Computed values

r²SCAN gives the (110) FeCoSb$_4$ surface [P2/m, no. 10] (11.2 Å film) (remark: doubtful) a vacuum work function of 4.66 eV.
LDA gives the (100) ZrNb$_2$N surface [P4/nmm, no. 129] (8.2 Å film) a vacuum work function of 3.68 eV.
r²SCAN predicts that the (010) Ni$_3$AsS surface [Pmc2$_1$, no. 26] (12.9 Å film) has a vacuum work function of 4.83 eV.
HSEsol gives a thin film exposing the (001) face of Ir$_2$Rh (about 11 Å thick, with Co for the outermost Rh) (remark: doubtful) a vacuum work function of 5.15 eV.
GGA-PBEsol predicts that the (110) surface of Au8Ag3In2 [Cmmm] (14.0 Å film) has a vacuum work function of 4.70 eV.
r²SCAN predicts that the (110) MgZrZn$_2$ surface [P4/mmm, no. 123] (10.9 Å film) has a vacuum work function of 3.86 eV.
HISS predicts that the (100) LaRhGa$_3$ surface [I4mm, no. 107] (8.6 Å film) has a vacuum work function of 3.98 eV.
GGA-PBEsol predicts that the (100) Nb$_6$VPt surface [I4/mmm, no. 139] (6.8 Å film) has a vacuum work function of 4.50 eV.
vdW-DF3-opt2 predicts that the (110) NbP$_2$ surface [C2/m, no. 12] (6.0 Å film) has a vacuum work function of 5.14 eV.
GGA-PBEsol gives a (100) film of BaMgIn3 (about 7 Å thick, with Al for the outermost In) a vacuum work function of 3.32 eV.
LDA gives the (010) Ti$_2$Se$_3$ surface [P2$_1$/m, no. 11] (8.8 Å film) a vacuum work function of 4.99 eV.
HSE06 predicts that the (100) LaSc$_2$Rh$_9$ surface [C2/m, no. 12] (12.6 Å film) has a vacuum work function of 4.19 eV.